First-principles data

1. Fe-Pt-Ga compound FePt2Ga (I4/mmm, tetragonal): LDA density of states within about 0.2 eV of the Fermi level 1.021 states/eV per atom, mean Fermi velocity 2.506 10⁵ m/s, spin polarisation near the Fermi level -73.50 %, largest spin moment on one atom 2.735 μB
2. Ti-Co-Al compound TiCo6Al5 (Cmmm, orthorhombic), (010) slab, film thickness 18.1 Å: LDA density of states within about 0.2 eV of the Fermi level 0.585 states/eV per atom
3. SrMg2AuGa (I4mm): r2SCAN+SOC density of states within about 0.2 eV of the Fermi level 0.605 states/eV per atom
4. palladium silver telluride Pd8AgTe2 (C2/m, monoclinic), (100) slab, film thickness 13.8 Å: PBEsol density of states within about 0.2 eV of the Fermi level 0.558 states/eV per atom
5. Zr8NO2, (10-10) film, about 12 Å thick (on the ordered crystal's own axes): r2SCAN density of states within about 0.2 eV of the Fermi level 0.891 states/eV per atom
6. hafnium zirconium titanium arsenide HfZrTi2As2 (I4mm, tetragonal), (100) slab, film thickness 3.7 Å: r2SCAN+SOC density of states within about 0.2 eV of the Fermi level 1.295 states/eV per atom
7. gadolinium chromium silicide GdCr2Si2 (I4/mmm, tetragonal), (100) slab, film thickness 3.8 Å: PBEsol density of states within about 0.2 eV of the Fermi level 0.998 states/eV per atom, largest spin moment on one atom 6.956 μB
8. MgCo3Al2 (P4/mmm), (110) surface, 6.1 Å film: PBEsol density of states within about 0.2 eV of the Fermi level 1.233 states/eV per atom, spin polarisation near the Fermi level -51.98 %, largest spin moment on one atom 0.657 μB
9. Rb2NbCl6 (Fm-3m), (111) surface, 17.2 Å film: PBEsol density of states within about 0.2 eV of the Fermi level 1.123 states/eV per atom
10. titanium niobium carbide Ti2Nb2C3 (C2/m, monoclinic), (001) slab, film thickness 5.3 Å: PBEsol density of states within about 0.2 eV of the Fermi level 0.853 states/eV per atom
11. lanthanum copper oxide La4Cu2O (I4/mmm, tetragonal), (100) slab, film thickness 12.3 Å: vdW-DF2 density of states within about 0.2 eV of the Fermi level 1.113 states/eV per atom
12. iridium boride IrB3 (P63/mmc, hexagonal), (11-20) slab, film thickness 5.8 Å: r2SCAN (remark: doubtful) density of states within about 0.2 eV of the Fermi level 0.311 states/eV per atom